DFT results

Calculations on ReB in #141 with r2SCAN yield a density of 16.24 g/cm³, a mean distance to the nearest neighbour of 2.018 Å, a lattice constant a of 2.954 Å, a lattice constant c of 18.47 Å and a mean distance from Re to its 7 nearest neighbours of 2.341 Å. With r2SCAN, we obtain for InTi3Zr3Hf in #187 (1 + 1 superlattice) a density of 7.121 g/cm³, a mean distance to the nearest neighbour of 3.048 Å, a lattice constant a of 6.229 Å, a lattice constant c of 4.932 Å, a mean distance from Zr to its 12 nearest neighbours of 3.085 Å and a mean distance from Ti to its 12 nearest neighbours of 3.083 Å. Calculations on Zn2C3 in #12 with r2SCAN yield a density of 4.773 g/cm³, a mean distance to the nearest neighbour of 1.624 Å, a lattice constant a of 6.157 Å, a lattice constant b of 3.595 Å, a lattice constant c of 5.756 Å and a β of the conventional cell of 114.3 °. Calculations on PtNiPd2Si2 in #11 (4 + 4 superlattice) with r2SCAN yield a density of 10.48 g/cm³, a mean distance to the nearest neighbour of 2.318 Å, a lattice constant a of 6.168 Å, a lattice constant b of 3.678 Å, a lattice constant c of 14.60 Å and a β of the conventional cell of 90.10 °. Calculations on Ru2Hf2SiGe in #187 (1 + 1 superlattice) with r2SCAN yield a density of 11.26 g/cm³, a mean distance to the nearest neighbour of 2.602 Å, a lattice constant a of 4.248 Å, a lattice constant c of 6.230 Å, a mean distance from Ge to its 3 nearest neighbours of 2.453 Å and a mean distance from Si to its 3 nearest neighbours of 2.453 Å. Calculations on VTaSi4 in #129 (2 + 2 superlattice) with r2SCAN yield a density of 7.018 g/cm³, a mean distance to the nearest neighbour of 2.565 Å, a lattice constant a of 3.199 Å, a lattice constant c of 15.92 Å, a mean distance from V to its 10 nearest neighbours of 2.581 Å and a mean distance from Ta to its 10 nearest neighbours of 2.682 Å. With HSE06, we obtain for Sr2Ba2SeSTe2 in #25 (1 + 1 superlattice) a density of 4.665 g/cm³, a mean distance to the nearest neighbour of 3.220 Å, a lattice constant a of 4.637 Å, a lattice constant b of 6.678 Å, a lattice constant c of 9.380 Å and a mean distance from Ba to its 6 nearest neighbours of 3.315 Å. Calculations on TaTiCo2Pt2Al2 in Pmm2 (1 + 1 superlattice) with r2SCAN yield a density of 11.70 g/cm³, a mean distance to the nearest neighbour of 2.569 Å, a lattice constant a of 3.651 Å, a lattice constant b of 5.545 Å, a lattice constant c of 5.546 Å and a mean distance from Ti to its 12 nearest neighbours of 2.712 Å. Calculations on Sn2Mg2SbPAs2 in #1 (2 + 2 superlattice) with HSE06 yield a density of 4.304 g/cm³, a mean distance to the nearest neighbour of 2.605 Å, a lattice constant a of 6.145 Å, a lattice constant b of 6.155 Å, a lattice constant c of 12.01 Å and a mean distance from P to its 4 nearest neighbours of 2.565 Å. With r2SCAN, we obtain for ordered PdIn1.5Ga0.5 in #224 a density of 8.320 g/cm³, a mean distance to the nearest neighbour of 2.729 Å, a lattice constant a of 6.302 Å and a mean distance from Pd to its 8 nearest neighbours of 2.729 Å. Calculations on Y2Ir2AlGa2 in Cm with r2SCAN yield a density of 9.112 g/cm³, a mean distance to the nearest neighbour of 2.661 Å, a lattice constant a of 10.16 Å, a lattice constant b of 4.106 Å, a lattice constant c of 7.010 Å and a β of the conventional cell of 114.7 °. Calculations on Ga2Pt2Y in #129 with r2SCAN yield a density of 11.25 g/cm³, a mean distance to the nearest neighbour of 2.613 Å, a lattice constant a of 4.124 Å, a lattice constant c of 10.74 Å and a mean distance from Y to its 16 nearest neighbours of 3.273 Å. Calculations on RhCoCr6 in #200 (1 + 1 superlattice) with r2SCAN yield a density of 8.436 g/cm³, a lattice constant a of 4.535 Å and a mean distance from Rh to its 12 nearest neighbours of 2.573 Å. Calculations on MgGeSbAs in #24 (3 + 3 superlattice) with HSE06 yield a density of 4.390 g/cm³, a mean distance to the nearest neighbour of 2.572 Å, a lattice constant a of 6.173 Å, a lattice constant b of 6.219 Å, a lattice constant c of 34.71 Å and a mean distance from As to its 4 nearest neighbours of 2.558 Å. With HSE06, we obtain for tin diselenide (SnSe2) in #122 a density of 4.569 g/cm³, a mean distance to the nearest neighbour of 2.539 Å, a lattice constant a of 6.239 Å, a lattice constant c of 10.33 Å and a mean distance from Se to its 2 nearest neighbours of 2.539 Å. In experiments on SnSe2 (trigonal, P-3m1), the density is 6.01 g/cm³. With r2SCAN+D3(BJ), we obtain for Ta2MoHfO8 in #10 (1 + 1 superlattice) a density of 8.313 g/cm³, a mean distance to the nearest neighbour of 2.027 Å, a lattice constant a of 4.732 Å, a lattice constant b of 3.104 Å, a lattice constant c of 10.40 Å and a β of the conventional cell of 90.77 °. Calculations on TiCr2Te2Se2 in #8 (1 + 1 superlattice) with r2SCAN yield a density of 5.865 g/cm³, a mean distance to the nearest neighbour of 2.618 Å, a lattice constant a of 14.08 Å, a lattice constant b of 3.792 Å, a lattice constant c of 6.792 Å and a β of the conventional cell of 118.1 °. Calculations on Ni3Ir in #44 with r2SCAN yield a density of 13.13 g/cm³, a mean distance to the nearest neighbour of 2.521 Å, a lattice constant a of 2.588 Å, a lattice constant b of 8.237 Å, a lattice constant c of 4.370 Å and a mean distance from Ni to its 12 nearest neighbours of 2.544 Å. With r2SCAN, we obtain for FeCoYSi2 in #119 a density of 5.921 g/cm³, a mean distance to the nearest neighbour of 2.407 Å, a lattice constant a of 3.909 Å, a lattice constant c of 9.539 Å and a mean distance from Si to its 5 nearest neighbours of 2.308 Å. With r2SCAN+D3(BJ), we obtain for Sn2Zr2S5Se2Te in #156 (4 + 4 superlattice) a density of 4.836 g/cm³, a mean distance to the nearest neighbour of 2.624 Å, a lattice constant a of 3.744 Å, a lattice constant c of 48.98 Å, a mean distance from Sn to its 6 nearest neighbours of 2.655 Å and a mean distance from Zr to its 6 nearest neighbours of 2.639 Å. With r2SCAN, we obtain for Sr2SiGeO6 in #123 (1 + 1 superlattice) a density of 5.926 g/cm³, a mean distance to the nearest neighbour of 1.995 Å, a lattice constant a of 5.274 Å, a lattice constant c of 3.747 Å, a mean distance from Si to its 6 nearest neighbours of 1.831 Å and a mean distance from Ge to its 6 nearest neighbours of 1.904 Å. Calculations on AlCdZnRh4Ti in #99 (2 + 2 superlattice) with r2SCAN yield a density of 9.626 g/cm³, a mean distance to the nearest neighbour of 2.631 Å, a lattice constant a of 4.304 Å, a lattice constant c of 12.37 Å, a mean distance from Zn to its 8 nearest neighbours of 2.612 Å and a mean distance from Cd to its 8 nearest neighbours of 2.690 Å. Calculations on MoVGe4 in #67 (2 + 2 superlattice) with r2SCAN yield a density of 8.194 g/cm³, a mean distance to the nearest neighbour of 2.653 Å, a lattice constant a of 4.654 Å, a lattice constant b of 8.194 Å, a lattice constant c of 9.298 Å and a mean distance from Mo to its 10 nearest neighbours of 2.704 Å. With HSE06, we obtain for InAlCu2Br8 in #5 (2 + 2 superlattice) a density of 3.736 g/cm³, a mean distance to the nearest neighbour of 2.413 Å, a lattice constant a of 8.663 Å, a lattice constant b of 10.73 Å, a lattice constant c of 17.37 Å and a β of the conventional cell of 90.12 °. Calculations on Hf2RuRh in P4/mmm (1 + 1 superlattice) with PBEsol yield a density of 13.90 g/cm³, a mean distance to the nearest neighbour of 2.791 Å, a lattice constant a of 3.241 Å, a lattice constant c of 6.379 Å, a mean distance from Rh to its 8 nearest neighbours of 2.795 Å and a mean distance from Ru to its 8 nearest neighbours of 2.789 Å. With PBEsol, we obtain for CuAuAgIn in Pmm2 (1 + 1 superlattice) a density of 12.08 g/cm³, a mean distance to the nearest neighbour of 2.797 Å, a lattice constant a of 4.536 Å, a lattice constant b of 5.912 Å, a lattice constant c of 4.952 Å and a mean distance from Au to its 12 nearest neighbours of 2.864 Å. With PBEsol, we obtain for Cu2PrLaO6 in #148 (2 + 2 superlattice) a density of 7.468 g/cm³, a mean distance to the nearest neighbour of 2.032 Å, a lattice constant a of 5.487 Å, a lattice constant c of 25.73 Å, a mean distance from La to its 9 nearest neighbours of 2.625 Å and a mean distance from Pr to its 9 nearest neighbours of 2.523 Å. Calculations on V2RuPt in Pmmm (3 + 3 superlattice) with r2SCAN yield a density of 11.98 g/cm³, a mean distance to the nearest neighbour of 2.648 Å, a lattice constant a of 2.724 Å, a lattice constant b of 3.713 Å, a lattice constant c of 16.36 Å and a mean distance from Pt to its 12 nearest neighbours of 2.708 Å. Calculations on PtNiMo2 in #10 (4 + 4 superlattice) with r2SCAN yield a density of 13.12 g/cm³, a mean distance to the nearest neighbour of 2.625 Å, a lattice constant a of 4.837 Å, a lattice constant b of 2.686 Å, a lattice constant c of 17.36 Å and a β of the conventional cell of 90.26 °. Calculations on TiSnO4 in Pca21 (2 + 2 superlattice) with r2SCAN yield a density of 5.768 g/cm³, a mean distance to the nearest neighbour of 1.951 Å, a lattice constant a of 5.633 Å, a lattice constant b of 9.289 Å, a lattice constant c of 5.075 Å and a mean distance from Ti to its 6 nearest neighbours of 1.976 Å. With HSE06, we obtain for tungsten(VI) oxide (WO3) in #173 a density of 7.957 g/cm³, a lattice constant a of 4.937 Å and a lattice constant c of 4.585 Å. Experiment gives WO3 (monoclinic, P21/c) a density of 7.2 g/cm³. Calculations on TiGeO4 in #4 (4 + 4 superlattice) with r2SCAN yield a density of 3.023 g/cm³, a mean distance to the nearest neighbour of 1.772 Å, a lattice constant a of 5.158 Å, a lattice constant b of 5.381 Å, a lattice constant c of 14.60 Å and a β of the conventional cell of 90.15 °.